{"compound": "Pt2RhTh", "space_group": "No. 123", "system": "treated as non-magnetic", "method": "r2SCAN+rVV10", "ΔE_f [eV/atom]": -1.03}
{"compound": "Ca3Sc2S5", "space_group": "R-3m", "method": "r2SCAN", "smallest eigenvalue of the plasma frequency tensor [eV]": 0.19, "intermediate principal plasma energy normalized to the largest": 1, "solar absorptance of a flat surface [%]": 61, "luminous transmittance in daylight (200 nm film) [%]": 24, "localized surface plasmon resonance quality factor −ε_1/ε_2 at 555 nm": 0.00, "reflectivity at 555 nm [%]": 15}
{"compound": "Co4Ge3Sb6Te3", "space_group": "No. 148", "method": "HSE06", "computed smallest direct gap [eV]": 0.96}
{"compound": "Be2NaK3F8", "space_group": "No. 164", "method": "HSE06", "computed band gap E_g [eV]": 9.27}